DFT results

1. monoclinic Ga2Si2O7 in C2/m, monoclinic: r²SCAN mean distance from Ga to its 6 nearest neighbours 2.020 Å
2. orthorhombic Sc3GaInN5 in Imm2, orthorhombic: HSE mean distance from Ga to its 6 nearest neighbours 2.192 Å
3. monoclinic Y6AlGaSe4 in C2/m, monoclinic: r²SCAN mean distance from Ga to its 6 nearest neighbours 2.900 Å, mean distance from Al to its 6 nearest neighbours 2.941 Å
4. monoclinic Cu3AlGa2S6 in C2/m, monoclinic: HSE mean distance from Ga to its 6 nearest neighbours 2.453 Å, mean distance from Al to its 6 nearest neighbours 2.416 Å
5. InGa2AlO6 in P1: HSE mean distance from Ga to its 6 nearest neighbours 2.031 Å
6. Sc2InAl2GaN6 in Pm: HSE mean distance from Ga to its 6 nearest neighbours 2.120 Å, mean distance from Al to its 6 nearest neighbours 2.111 Å
7. Y2AlGaO6 in P21/c: HSE mean distance from Ga to its 6 nearest neighbours 1.985 Å, mean distance from Al to its 6 nearest neighbours 1.914 Å